Computed values

When the Te_Se⁰ defect (site 2 of 2) in ordered SnS₀.₅SeTe₀.₅ (P3m1) (supercell of 24 atoms) is calculated with PBE+D3(BJ), the mean radial shift ⟨Δr⟩ of the defect's first neighbours (negative if inward) is 0.030 angstrom and the largest displacement of a host atom is 0.057 angstrom. When a two-dimensional (2D) nanosheet of PtO₂ (P6₃mc) (thickness of 3 layers) is calculated with PBE0@PBE, the calculated min. direct gap is 4.273 eV. When the (1 1 0) surface of cubic Na₃Bi (film thickness 16.1 Å) is calculated with GGA-PBE (remark: doubtful: it includes the strain energy of another functional's geometry), the surface formation energy is 0.32 J/m2. When the Nbᵢ⁰ defect in GaNbC₂ (P6₃mc) (supercell of 32 atoms) is calculated with GGA-PBE, the largest displacement of a host atom is 0.316 angstrom. We ran SevenNet-0 (machine-learned potential) on HfZr₅Au₂Ag (Fmm2) and found that its bulk modulus is 113 GPa. We ran r²SCAN on the (1 1 1) surface of fluorite-type NiSi₂ (film thickness 6.3 Å) and found that its electron work function is 4.63 eV. When NiSi2 (Fm-3m) is measured, the work function is 5.03 eV. When the (1 1 1) surface of Ge-I (16.6 Å thick hydrogen-passivated film) is calculated with r²SCAN, the electron affinity is 4.11 eV. When a two-dimensional (2D) nanosheet of 2H-WSSe (thickness of 3 layers) is calculated with GGA-PBE (remark: doubtful: the gap is so narrow that the bands may be inverted), the electron effective mass m* is 0.59 m_0. We ran GGA-PBE on Li₃YBi₂ (P3̄m1) and found that its average volume per atom is 22.8 Å^3/atom. When the (1 1 0) surface of YLuN₂ (P4/mmm) (film thickness 4.7 Å) is calculated with LAK, the ionization potential (IP) is 3.01 eV. We ran GGA-PBE on the (0 0 1) surface of open-framework Si (Si24) (Cmcm) (19.0 Å thick hydrogen-passivated film) and found that its electron affinity is 3.86 eV. We ran SevenNet-0+D3(BJ) (machine-learned potential) on the Mn_Zn defect in ordered Cd₀.₅Zn₀.₅Te (P3m1) (sublattice concentration 1/9) and found that its substitution energy E_sub is 0.57 eV.